First-principles data

At the r2SCAN+rVV10 with HSE06 band edges level, Ca₂Ga₂O₅(010) covered by PbO(100) shows a valence offset (film less substrate) of 1.31 eV and a conduction offset (film less substrate) of 0.208 eV.

According to r2SCAN+rVV10 with HSE06 band edges, R-3m CuCrO2(1-102) on Fd-3m Si(100) has a valence offset (film less substrate) of -1.31 eV and a conduction offset (film less substrate) of 0.838 eV.